Calculated properties

| Crystal | Space group | observed | Theory | E_form [eV atom⁻¹] |
|---|---|---|---|---|
| ScRhIr6 | Fm-3m, no. 225 | - | r2SCAN | -0.4 |
| HfPdZn | P-62m, no. 189 | - | r2SCAN | -0.6 |
| LaP3O9 | Cc | - | r2SCAN | -2.7 |
| Fe(SO4)2 | P1, no. 1 | - | r²SCAN+U | -1.4 |
| Cr3GaC | Pm-3m, no. 221 | - | r2SCAN | 0.0 |
| HfTaNiP | P21/m, no. 11 | - | r2SCAN | -0.9 |
| NiPdZnGa | F-43m, no. 216 | - | r2SCAN | -0.4 |
| Rb2K2OsO4 | C2/m | - | r2SCAN | -1.4 |
| Sc2CoGa | P4/mmm, no. 123 | - | r2SCAN | -0.5 |
| RbGaBr3 | P21/c, no. 14 | - | r²SCAN+rVV10 | -1.4 |
| half-Heusler TiNiSi | - | - | r2SCAN | -0.8 |
| WMoRuIr | Pmmm | - | r2SCAN | -0.1 |
| phase A (Mg7Si2O8(OH)6) | - | formation enthalpy = -6935 kJ/mol (phase A, 298 K, drop-solution calorimetry) | r2SCAN | -2.5 |
| MnPSe4 | C2/m, no. 12 | - | r²SCAN+rVV10 | -0.3 |
| C19H18OS | P-1, no. 2 | - | r²SCAN+rVV10 | -0.1 |
| C13H9BrO | P-1, no. 2 | - | r²SCAN+rVV10 | 0.0 |